Computed values

HSE06 on r2SCAN+rVV10 geometries gives layered hexagonal (held flat) Al0.67Sc0.33N with Ti on 4.17% of the cation sites and C on 4.17% of the anion sites (stress-free, one quasi-random Al30Sc16Ti2C2N46 cell) (remark: not checked against measurements) a relative energy with respect to the wurtzite phase of 67.5 meV per formula unit.
r2SCAN+rVV10 predicts that B3-type GaN with cation-site occupancies of 16.7% Be and 16.7% Sn (zero external stress, random alloy modelled by one Ga<sub>32</sub>Be<sub>8</sub>Sn<sub>8</sub>N<sub>48</sub> SQS) (remark: not checked against measurements) has a relative energy with respect to the wurtzite phase of -6.2 meV per formula unit.
DFT-r2SCAN predicts that zinc blende Al0.75Sc0.25N with P on 8.33% of the anion sites (zero external stress, random alloy modelled by one Al<sub>36</sub>Sc<sub>12</sub>P<sub>4</sub>N<sub>44</sub> SQS) (remark: not checked against measurements) has a relative energy with respect to the wurtzite phase of 108.6 meV per formula unit.
DFT-PBEsol gives Al<sub>0.75</sub>Sc<sub>0.25</sub>N in the NaCl (B1) structure containing 8.33% lanthanum on the metal sites (zero external stress, random alloy modelled by one Al<sub>32</sub>Sc<sub>12</sub>La<sub>4</sub>N<sub>48</sub> SQS) (remark: the same calculation in r2SCAN+rVV10 missed its lab check) a relative energy with respect to the wurtzite phase of 199.0 meV per formula unit.